Simulation summary

crystal & space group & system & functional & remark & result \\
\hline
orthorhombic LuNiSn & Pnma & relaxed using the r2SCAN functional, b the shortest axis and c the longest & r2SCAN + Boltzmann transport with a constant mean free path & this method missed its lab check & weak-field ordinary Hall coefficient at 295 K with the magnetic field along the a axis 4.81 ×10⁻¹⁰ m³/C; ordinary low-field Hall coefficient R$_{H}$ for B ∥ b at 295 K (negative for electrons) -0.077 ×10⁻¹⁰ m³/C; low-field ordinary R$_{H}$ (295 K, H ∥ c) 2.17 ×10⁻¹⁰ m³/C; orientation-averaged normal Hall coefficient at 295 K (low field, negative for n-type conduction) 2.30 ×10⁻¹⁰ m³/C \\
Lu4C7 & P21/c & r2SCAN structure, axes a < c < b & r2SCAN + Boltzmann transport with a constant mean free path & this method missed its lab check; its Fermi surface is small, so slight doping could change this greatly; it has a gap, or nearly one, in some functional, so may be no metal; the mean Hall coefficient's sign depends on the scattering that is assumed; the bands' parts of the mean Hall coefficient nearly cancel, so unequal scattering could change even its sign; so anisotropic that a polycrystal's value can lie far from the mean & orientation-averaged normal Hall coefficient at 295 K (low field, negative for n-type conduction) 16.9 ×10⁻¹⁰ m³/C \\
Y2Au2In & P4/mbm & r2SCAN structure & r2SCAN + spin-orbit coupling + Boltzmann transport with a constant mean free path & the same calculation in r2SCAN missed its lab check; the mean Hall coefficient's sign depends on the scattering that is assumed; so anisotropic that a polycrystal's value can lie far from the mean & weak-field ordinary Hall coefficient at 295 K with the magnetic field along the a axis 0.941 ×10⁻¹⁰ m³/C; low-field ordinary R$_{H}$ (295 K, H ∥ c) -6.72 ×10⁻¹⁰ m³/C; orientation-averaged normal Hall coefficient at 295 K (low field, negative for n-type conduction) -1.61 ×10⁻¹⁰ m³/C \\
hexagonal La$_{7}$Rh$_{3}$ & P6$_{3}$mc & structure optimized with r2SCAN & LAK + Boltzmann transport with a constant mean free path & the same calculation in r2SCAN missed its lab check & weak-field ordinary Hall coefficient at 295 K with the magnetic field along the a axis 2.38 ×10⁻¹⁰ m³/C; low-field ordinary R$_{H}$ (295 K, H ∥ c) -1.41 ×10⁻¹⁰ m³/C; orientation-averaged normal Hall coefficient at 295 K (low field, negative for n-type conduction) 1.11 ×10⁻¹⁰ m³/C \\
hexagonal YZnGa & P6$_{3}$/mmc & structure optimized with r2SCAN & LAK + Boltzmann transport with a constant mean free path & the same calculation in r2SCAN missed its lab check; a component's sign depends on the scattering that is assumed & weak-field ordinary Hall coefficient at 295 K with the magnetic field along the a axis 0.942 ×10⁻¹⁰ m³/C; low-field ordinary R$_{H}$ (295 K, H ∥ c) -1.11 ×10⁻¹⁰ m³/C; orientation-averaged normal Hall coefficient at 295 K (low field, negative for n-type conduction) 0.257 ×10⁻¹⁰ m³/C \\
cubic Y$_{3}$GaC & Pm$\bar{3}$m & structure optimized with r2SCAN & PBEsol + Boltzmann transport with a constant relaxation time & the same calculation in r2SCAN missed its lab check on Hall coefficients for a constant mean free path; its Fermi surface is small, so slight doping could change this greatly & ordinary low-field Hall coefficient R$_{H}$ at 295 K (negative for electrons) -316 ×10⁻¹⁰ m³/C \\
hexagonal La$_{10}$Si$_{8}$O$_{3}$ & P6/mmm & structure optimized with r2SCAN & HSE06 + Boltzmann transport with a constant relaxation time & the same calculation in r2SCAN missed its lab check on Hall coefficients for a constant mean free path & weak-field ordinary Hall coefficient at 295 K with the magnetic field along the a axis 1.16 ×10⁻¹⁰ m³/C; low-field ordinary R$_{H}$ (295 K, H ∥ c) -7.89 ×10⁻¹⁰ m³/C; orientation-averaged normal Hall coefficient at 295 K (low field, negative for n-type conduction) -1.86 ×10⁻¹⁰ m³/C \\
BaMg2Pb2 & P4/nmm & r2SCAN structure & LAK + Boltzmann transport with a constant relaxation time & the same calculation in r2SCAN missed its lab check on Hall coefficients for a constant mean free path; the mean Hall coefficient's sign depends on the scattering that is assumed; so anisotropic that a polycrystal's value can lie far from the mean & weak-field ordinary Hall coefficient at 295 K with the magnetic field along the a axis -4.32 ×10⁻¹⁰ m³/C; low-field ordinary R$_{H}$ (295 K, H ∥ c) 0.721 ×10⁻¹⁰ m³/C; orientation-averaged normal Hall coefficient at 295 K (low field, negative for n-type conduction) -2.64 ×10⁻¹⁰ m³/C \\
orthorhombic LaPdCd$_{2}$ & Cmcm & relaxed using the r2SCAN functional, a the shortest axis and b the longest & LAK + Boltzmann transport with a constant relaxation time & the same calculation in r2SCAN missed its lab check on Hall coefficients for a constant mean free path; a component's sign depends on the scattering that is assumed; so anisotropic that a polycrystal's value can lie far from the mean & weak-field ordinary Hall coefficient at 295 K with the magnetic field along the a axis -1.33 ×10⁻¹⁰ m³/C; ordinary low-field Hall coefficient R$_{H}$ for B ∥ b at 295 K (negative for electrons) 2.94 ×10⁻¹⁰ m³/C; low-field ordinary R$_{H}$ (295 K, H ∥ c) 2.96 ×10⁻¹⁰ m³/C; orientation-averaged normal Hall coefficient at 295 K (low field, negative for n-type conduction) 1.52 ×10⁻¹⁰ m³/C \\
β-NbPd3 & Pmmn & r2SCAN structure, axes c < a < b & LAK + Boltzmann transport with a constant relaxation time & the same calculation in r2SCAN missed its lab check on Hall coefficients for a constant mean free path; a component's sign depends on the scattering that is assumed; so anisotropic that a polycrystal's value can lie far from the mean & weak-field ordinary Hall coefficient at 295 K with the magnetic field along the a axis 11.3 ×10⁻¹⁰ m³/C; ordinary low-field Hall coefficient R$_{H}$ for B ∥ b at 295 K (negative for electrons) 2.23 ×10⁻¹⁰ m³/C; low-field ordinary R$_{H}$ (295 K, H ∥ c) 6.98 ×10⁻¹⁰ m³/C; orientation-averaged normal Hall coefficient at 295 K (low field, negative for n-type conduction) 6.83 ×10⁻¹⁰ m³/C \\
L12 MgAg$_{3}$ & - & structure optimized with r2SCAN & LAK + Boltzmann transport with a constant relaxation time & the same calculation in r2SCAN missed its lab check on Hall coefficients for a constant mean free path & ordinary low-field Hall coefficient R$_{H}$ at 295 K (negative for electrons) -0.545 ×10⁻¹⁰ m³/C \\
orthorhombic Pd$_{3}$P & Pnma & r²SCAN geometry, c < a < b setting & HSE06 + Boltzmann transport with a constant mean free path & the same calculation in r2SCAN missed its lab check & weak-field ordinary Hall coefficient at 295 K with the magnetic field along the a axis 1.09 ×10⁻¹⁰ m³/C; ordinary low-field Hall coefficient R$_{H}$ for B ∥ b at 295 K (negative for electrons) -1.75 ×10⁻¹⁰ m³/C; low-field ordinary R$_{H}$ (295 K, H ∥ c) -1.10 ×10⁻¹⁰ m³/C; orientation-averaged normal Hall coefficient at 295 K (low field, negative for n-type conduction) -0.588 ×10⁻¹⁰ m³/C \\
E-phase TiNiSi & - & relaxed using the r2SCAN functional, b the shortest axis and c the longest & PBEsol + Boltzmann transport with a constant mean free path & the same calculation in r2SCAN missed its lab check & weak-field ordinary Hall coefficient at 295 K with the magnetic field along the a axis -126 ×10⁻¹⁰ m³/C; ordinary low-field Hall coefficient R$_{H}$ for B ∥ b at 295 K (negative for electrons) 42.7 ×10⁻¹⁰ m³/C; low-field ordinary R$_{H}$ (295 K, H ∥ c) 33.1 ×10⁻¹⁰ m³/C; orientation-averaged normal Hall coefficient at 295 K (low field, negative for n-type conduction) -16.8 ×10⁻¹⁰ m³/C \\
orthorhombic NbNiGe & Pnma & relaxed using the r2SCAN functional, b the shortest axis and c the longest & LAK + Boltzmann transport with a constant mean free path & the same calculation in r2SCAN missed its lab check; so anisotropic that a polycrystal's value can lie far from the mean & weak-field ordinary Hall coefficient at 295 K with the magnetic field along the a axis -1.59 ×10⁻¹⁰ m³/C; ordinary low-field Hall coefficient R$_{H}$ for B ∥ b at 295 K (negative for electrons) 1.40 ×10⁻¹⁰ m³/C; low-field ordinary R$_{H}$ (295 K, H ∥ c) -2.11 ×10⁻¹⁰ m³/C; orientation-averaged normal Hall coefficient at 295 K (low field, negative for n-type conduction) -0.769 ×10⁻¹⁰ m³/C \\
cubic Li$_{2}$AuGa & F$\bar{4}$3m & - & r2SCAN + Boltzmann transport with electron-phonon scattering & this method missed its lab check on Hall coefficients for a constant mean free path & ordinary low-field Hall coefficient R$_{H}$ at 295 K (negative for electrons) 1.15 ×10⁻¹⁰ m³/C; phonon-limited μ$_{H}$(295 K) 13 cm² V⁻¹ s⁻¹ \\
orthorhombic HfCoAs & Pnma & relaxed using the r2SCAN functional, b the shortest axis and c the longest & r2SCAN + Boltzmann transport with a constant mean free path & this method missed its lab check; its Fermi surface is small, so slight doping could change this greatly; the bands' parts of the mean Hall coefficient nearly cancel, so unequal scattering could change even its sign & weak-field ordinary Hall coefficient at 295 K with the magnetic field along the a axis -247 ×10⁻¹⁰ m³/C; ordinary low-field Hall coefficient R$_{H}$ for B ∥ b at 295 K (negative for electrons) -2.88 ×10⁻¹⁰ m³/C; low-field ordinary R$_{H}$ (295 K, H ∥ c) 182 ×10⁻¹⁰ m³/C; orientation-averaged normal Hall coefficient at 295 K (low field, negative for n-type conduction) -22.7 ×10⁻¹⁰ m³/C \\
orthorhombic NbRhP & Pnma & relaxed using the r2SCAN functional, b the shortest axis and c the longest & r2SCAN + spin-orbit coupling + Boltzmann transport with a constant relaxation time & the same calculation in r2SCAN missed its lab check on Hall coefficients for a constant mean free path; a component's sign depends on the scattering that is assumed & weak-field ordinary Hall coefficient at 295 K with the magnetic field along the a axis 0.135 ×10⁻¹⁰ m³/C; ordinary low-field Hall coefficient R$_{H}$ for B ∥ b at 295 K (negative for electrons) -4.00 ×10⁻¹⁰ m³/C; low-field ordinary R$_{H}$ (295 K, H ∥ c) 0.822 ×10⁻¹⁰ m³/C; orientation-averaged normal Hall coefficient at 295 K (low field, negative for n-type conduction) -1.02 ×10⁻¹⁰ m³/C \\
Lu3Ge4 & Cmcm & r2SCAN structure, axes a < b < c & r2SCAN + spin-orbit coupling + Boltzmann transport with a constant relaxation time & the same calculation in r2SCAN missed its lab check on Hall coefficients for a constant mean free path & weak-field ordinary Hall coefficient at 295 K with the magnetic field along the a axis 5.52 ×10⁻¹⁰ m³/C; ordinary low-field Hall coefficient R$_{H}$ for B ∥ b at 295 K (negative for electrons) 10.4 ×10⁻¹⁰ m³/C; low-field ordinary R$_{H}$ (295 K, H ∥ c) 8.49 ×10⁻¹⁰ m³/C; orientation-averaged normal Hall coefficient at 295 K (low field, negative for n-type conduction) 8.15 ×10⁻¹⁰ m³/C \\
face-centered cubic barium & - & structure optimized with r2SCAN & PBEsol + Boltzmann transport with a constant relaxation time & the same calculation in r2SCAN missed its lab check on Hall coefficients for a constant mean free path; the lattice has imaginary phonons at 295 K in one or more functionals & ordinary low-field Hall coefficient R$_{H}$ at 295 K (negative for electrons) 26.8 ×10⁻¹⁰ m³/C \\
LaPd2Al3 & P6/mmm & r2SCAN structure & PBEsol + Boltzmann transport with a constant mean free path & the same calculation in r2SCAN missed its lab check & weak-field ordinary Hall coefficient at 295 K with the magnetic field along the a axis 0.287 ×10⁻¹⁰ m³/C; low-field ordinary R$_{H}$ (295 K, H ∥ c) 1.45 ×10⁻¹⁰ m³/C; orientation-averaged normal Hall coefficient at 295 K (low field, negative for n-type conduction) 0.673 ×10⁻¹⁰ m³/C \\
Sr2PbGe2 & Cmmm & r2SCAN structure, axes a < c < b & HSE06 + Boltzmann transport with a constant relaxation time & the same calculation in r2SCAN missed its lab check on Hall coefficients for a constant mean free path; a component's sign depends on the scattering that is assumed & weak-field ordinary Hall coefficient at 295 K with the magnetic field along the a axis 1.12 ×10⁻¹⁰ m³/C; ordinary low-field Hall coefficient R$_{H}$ for B ∥ b at 295 K (negative for electrons) -0.452 ×10⁻¹⁰ m³/C; low-field ordinary R$_{H}$ (295 K, H ∥ c) 3.19 ×10⁻¹⁰ m³/C; orientation-averaged normal Hall coefficient at 295 K (low field, negative for n-type conduction) 1.29 ×10⁻¹⁰ m³/C \\
monoclinic SrCu$_{2}$Sn$_{2}$ & C2/m & relaxed using the r2SCAN functional, b the shortest axis and a the longest & r2SCAN + spin-orbit coupling + Boltzmann transport with a constant relaxation time & the same calculation in r2SCAN missed its lab check on Hall coefficients for a constant mean free path & orientation-averaged normal Hall coefficient at 295 K (low field, negative for n-type conduction) 1.36 ×10⁻¹⁰ m³/C \\
cubic Ca$_{3}$Ir$_{4}$Ge$_{4}$ & I$\bar{4}$3m & structure optimized with r2SCAN & LAK + Boltzmann transport with a constant mean free path & the same calculation in r2SCAN missed its lab check & ordinary low-field Hall coefficient R$_{H}$ at 295 K (negative for electrons) -2.42 ×10⁻¹⁰ m³/C \\
antiperovskite Ti$_{3}$AlC & - & structure optimized with r2SCAN & PBEsol + Boltzmann transport with a constant mean free path & the same calculation in r2SCAN missed its lab check; the lattice has imaginary phonons at 295 K in one or more functionals & ordinary low-field Hall coefficient R$_{H}$ at 295 K (negative for electrons) 2.13 ×10⁻¹⁰ m³/C \\